PET-OMat-S (machine-learned potential) predicts that AlIn4As4Sb in R3m has a single-crystal elastic constant C44 of 21.31 GPa, a Poisson's ratio (Hill) of 0.283, a Vickers hardness predicted by an empirical model of 3.590 GPa, a longitudinal wave velocity of the polycrystalline aggregate of 3.930 km/s, a vt (polycrystal) of 2.163 km/s and a Debye temperature ΘD from the average sound velocity of 231.9 K.
HSE06 gives WMo8 in I4/mmm (+1.2% biaxial strain in the (100) plane) a calculated bandgap of 0.00 eV.